Simulation summary

Q: What does MS0 give for La4Ac2O8IBr [I4/mmm] (remark: doubtful: it includes the strain energy of another functional's geometry)?
A: The mixing energy relative to AcLa2O4I and AcLa2O4Br in the P4/mmm structure is 0.707 meV/atom.